DFT results

formula & space group & method & formation enthalpy [eV atom⁻¹] \\
\hline
YCaNaF6 & No. 174 & r2SCAN & -4.1 \\
Cr3OsO8H2 & No. 12 & r2SCAN & -1.8 \\
Co4LuP3 & No. 123 & r2SCAN & -0.8 \\
FeCuNaF6 & No. 7 & r2SCAN+U & -2.5 \\